Computed values

the reaction Al(N(CH3)2)Cl2* → AlCl2* + N(CH3)2* on Al-terminated θ-CuAl2(001) was studied in harmonic transition-state theory on RPBE//rev-vdW-DF2, where its log10 of the forward rate constant in s⁻¹ (200 °C) equals 4.3, its log10 of the forward rate constant in s⁻¹ (300 °C) equals 6.0, its log10 of the forward rate constant in s⁻¹ (400 °C) equals 7.1, its log10 of the backward rate constant in s⁻¹ (300 °C, per site at unit coverages) equals 8.2 and its log10 of the reaction probability per collision from the gas (300 °C) equals -2.5.
Within harmonic transition-state theory on optB88-vdW//rev-vdW-DF2, the reaction Ru(CH2CHCHCH2)(CO)* → Ru(CO)* + CH2CHCHCH2* on Ru(0001) (remark: the same calculation in rev-vdW-DF2 missed its lab check on barriers) is found to have a log10 of the forward rate constant in s⁻¹ (200 °C) of 6.5, a log10 of the forward rate constant in s⁻¹ (300 °C) of 7.6, a log10 of the forward rate constant in s⁻¹ (400 °C) of 8.4 and a log10 of the backward rate constant in s⁻¹ (300 °C, per site at unit coverages) of 9.7.
CHCHCHC* dissociation into C2H2* and CHC* on the Al/Rh-terminated RhAl(110) surface was studied in harmonic transition-state theory on rev-vdW-DF2 (remark: this method missed its lab check on barriers; a much lower path may exist), where its log10 of the forward rate constant in s⁻¹ (200 °C) equals -1.0, its log10 of the forward rate constant in s⁻¹ (300 °C) equals 1.5, its log10 of the forward rate constant in s⁻¹ (400 °C) equals 3.3 and its log10 of the backward rate constant in s⁻¹ (300 °C, per site at unit coverages) equals 0.2.
SiH2F* → SiHF* + H* on the Si-terminated Mo3Si(110) surface was studied in harmonic transition-state theory on r2SCAN+rVV10//rev-vdW-DF2 (remark: the same calculation in rev-vdW-DF2 missed its lab check on barriers), where its log10 of the forward rate constant in s⁻¹ (200 °C) equals 12.7, its log10 of the forward rate constant in s⁻¹ (300 °C) equals 12.8 and its log10 of the forward rate constant in s⁻¹ (400 °C) equals 12.9.
Within harmonic transition-state theory on RPBE//rev-vdW-DF2, SiCl3CH3_ad → SiCl2CH3_ad + Cl_ad on PtSi (011) (Si-terminated, axes b < a < c) (remark: the reactant is unbound in this method, so this means little) is found to have a log10 of the forward rate constant in s⁻¹ (200 °C) of 3.2, a log10 of the forward rate constant in s⁻¹ (300 °C) of 4.8 and a log10 of the forward rate constant in s⁻¹ (400 °C) of 5.9.
the reaction Co(CO)* → Co* + CO* on Si-terminated CoSi2(111) precovered with 2.7 Co per nm² (1.12 nm² cell) was studied in harmonic transition-state theory on optB88-vdW//rev-vdW-DF2 (remark: the same calculation in rev-vdW-DF2 missed its lab check on clean surfaces' barriers; only an estimate, as no saddle converged), where its log10 of the forward rate constant in s⁻¹ (200 °C) equals 0.8, its log10 of the forward rate constant in s⁻¹ (300 °C) equals 2.8 and its log10 of the forward rate constant in s⁻¹ (400 °C) equals 4.2.
CH2C(O)CCHCHC* + O* -> CHC(O)CCHCHC* + OH* on Rh (211) was studied in harmonic transition-state theory on r2SCAN+rVV10//rev-vdW-DF2 (remark: the same calculation in rev-vdW-DF2 missed its lab check on barriers; the slab's lower magnetic state isn't used), where its log10 of the forward rate constant in s⁻¹ (200 °C, per site at unit coverages) equals -0.3, its log10 of the forward rate constant in s⁻¹ (300 °C, per site at unit coverages) equals 2.0, its log10 of the forward rate constant in s⁻¹ (400 °C, per site at unit coverages) equals 3.6 and its log10 of the backward rate constant in s⁻¹ (300 °C, per site at unit coverages) equals -0.5.
Within harmonic transition-state theory on r2SCAN+rVV10//rev-vdW-DF2, the reaction CH2CCH2* → CH2CCH* + H* on Si-terminated NiSi2(111) (remark: the same calculation in rev-vdW-DF2 missed its lab check on barriers) is found to have a log10 of the forward rate constant in s⁻¹ (200 °C) of -3.5, a log10 of the forward rate constant in s⁻¹ (300 °C) of -0.6, a log10 of the forward rate constant in s⁻¹ (400 °C) of 1.5, a log10 of the backward rate constant in s⁻¹ (300 °C, per site at unit coverages) of 4.6 and a log10 of the reaction probability per collision from the gas (300 °C) of 0.0.